* low-density a-InGaZnO4 model with ρ = 4.75 g·cm⁻³, In atom (bonded to 6 O at 2.07 to 2.56 Å), sample 3, generated by quenching, no defect introduced: DFT-r2SCAN (remark: such values missed their lab check, which had only other elements; a learned potential made the glass; the sign means little, as η is near 1) quadrupole coupling C_Q of ¹¹⁵In -238 MHz, field-gradient asymmetry η 0.93